formula	case	theory	remark	Gibbs energy of activation at 25 °C taken as the largest increase from the reactants or any preceding minimum [kJ mol⁻¹]	log10(k_Eyring/s⁻¹) per bond at 25 °C with 1 mol/L pre-associated etchant
wet-etch step in which aqueous OH⁻ and N(CH3)4⁺ together break the Si-O bond of the SiO2 model Si(OSiH3)2F-OSiH3	3 extra explicit H2O, [preassociated etchant] = 1 M, associative mechanism	LC-ωPBE-D3(BJ)/SMD//B3LYP-D4	this method missed its lab check	47.2	4.5